NiMnSb(111)/Bi2O3(10-1); r2SCAN+rVV10; shortest film–substrate distance: 1.84 Å; interface dipole potential: 0.185 eV
MgB2(10-11)/PdSe2(001); r2SCAN+rVV10; shortest film–substrate distance: 2.00 Å; interface dipole potential: -1.25 eV
Cu(100)/Ca2Nb2O7(110); r2SCAN+rVV10 (remark: this method failed a lab check: work of separation); work of separation W_sep: 0.642 J/m^2
NbFeSb(110) deposited on ferroelectric orthorhombic ZrO2(110); r2SCAN+rVV10 with HSE06 band edges; valence band offset Ev(film) − Ev(substrate): 3.42 eV; conduction band offset Ec(film) − Ec(substrate): -0.822 eV
WS2/Mo0.5W0.5Se2 bilayer; r2SCAN+rVV10 with HSE06 band edges; conduction band offset Ec(top layer) − Ec(bottom layer): -0.115 eV
CaZnOS in P63mc; G₀W₀@r2SCAN; computed smallest vertical QP gap minus fundamental QP gap (G₀W₀ without e–h interaction): 0.00 eV
P6222 NbSi2(10-10) on P4/mmm K2PtCl4(111); r2SCAN+rVV10 (remark: this method failed a lab check: work of separation); work of separation W_sep: 1.70 J/m^2
Al0.6875Ga0.3125As0.5P0.5/In0.3125Ga0.6875P heterojunction (substrate: In0.5625Ga0.4375P(001)); HSE06 + spin-orbit coupling; conduction band offset Ec(second layer) − Ec(first layer): 0.180 eV; valence band offset Ev(first layer) − Ev(second layer): -0.136 eV; computed band gap Eg of the first layer: 1.82 eV; computed band gap Eg of the second layer: 1.86 eV
AlAs(110) deposited on WSe2(0001); r2SCAN+rVV10 with HSE06 band edges; valence band offset Ev(film) − Ev(substrate): -0.618 eV; conduction band offset Ec(film) − Ec(substrate): -0.0540 eV
Zr2InN(0001)/Cu2ZnSiTe4(103); r2SCAN+rVV10; shortest film–substrate distance: 2.65 Å; interface dipole potential: 0.00553 eV
Cu3VS4(110) deposited on SiC(110) [F-43m]; r2SCAN+rVV10 with HSE06 band edges; valence band offset Ev(film) − Ev(substrate): 0.539 eV; conduction band offset Ec(film) − Ec(substrate): 0.317 eV
Ba2ZnSb2(110)/Y6WO12(11-20); r2SCAN+rVV10; work of separation W_sep: 1.15 J/m^2; shortest film–substrate distance: 2.61 Å; interface dipole potential: 1.02 eV
MnPt(101)/LaGaO3(110); r2SCAN+rVV10; shortest film–substrate distance: 1.89 Å; interface dipole potential: 0.972 eV
Sn(110)/VB2(10-12), lattice match 3; r2SCAN+rVV10; work of separation W_sep: 2.38 J/m^2; shortest film–substrate distance: 2.60 Å; CPD: 0.706 eV
Pbcm TlF(100) on P-43m Cu3NbS4(110); r2SCAN+rVV10 with HSE06 band edges; valence band offset Ev(film) − Ev(substrate): -1.38 eV; conduction band offset Ec(film) − Ec(substrate): -0.462 eV
Im-3m Nb(110) on Fm-3m Na2O(110), fit 3; r2SCAN+rVV10; shortest film–substrate distance: 2.04 Å; interface dipole potential: 3.37 eV